Simulation summary

| formula | symmetry | case | method | remark | result |
|---|---|---|---|---|---|
| Sc6Ru5Sn | Immm | - | HSEsol | - | calculated energy band gap 0.0 eV |
| Ba2LaRuO6 | Fm-3m | - | SOGGA | not the ground state | magnetization M 0.3 μ_B/atom |
| Nb3Mo3CuAl | R3 | platinum dopant on a copper site, 1 in every 4 substituted | PET-MAD-S 1.6 (machine-learned potential) | - | substitution energy -1.9 eV |
| HfZrS2Se2 | - | Te substituting for S (next to 2 Hf and 1 Zr) in a sheet, 1 in 12 | HSE | doubtful | electron affinity (EA) 4.8 eV |
| Mg3RhPt2 | P-3m1 | cadmium dopant on a magnesium site (next to 4 Pt and 4 Rh), 1 in every 24 substituted | DFT-LDA | doubtful: it includes the strain energy of another functional's geometry | substitution energy 1.0 eV |
| A15 V3Au | - | titanium dopant on a gold site, 1 in every 8 substituted | HISS | - | density of states within about 0.4 eV of the Fermi energy 0.535 states/eV per atom |
| ZnGa3Al12 | P4/mmm | - | r²SCAN | - | lattice parameter a 4.002 angstrom; c lattice constant 16.01 angstrom |
| NaBaIrH6 | F-43m | manganese dopant on an iridium site, 1 in every 4 substituted | PBEsol+SOC | - | total magnetic moment per cell 2 Bohr magnetons; highest spin moment of any atom 2.056 Bohr magnetons; highest atom-resolved orbital moment mL in absolute value 0.285 Bohr magnetons |